DFT results

Compound & Space group & System & Theory & Result \\
\hline
SnSi2Ge3 & Cm & (001) in-plane biaxial strain of +2% & DFT-r2SCAN & distance from Sn to its farthest first-shell neighbor 2.680 Å; ε_zz (z normal to the (001) plane) -1.138 % \\
SnO & Pca21 & - & r²SCAN+rVV10 & distance from Sn to its farthest first-shell neighbor 2.118 Å \\
Ca2SnTe3 & Immm & -2% uniaxial strain along [010] & DFT-r2SCAN & distance from Sn to its farthest first-shell neighbor 3.214 Å; avg. transverse strain ε_T 0.220 % \\
BaAg2SnS4 & I222 & under uniaxial strain of -1.2% in the [010] direction & DFT-HSE06 & distance from Sn to its farthest first-shell neighbor 2.396 Å; avg. transverse strain ε_T 0.368 % \\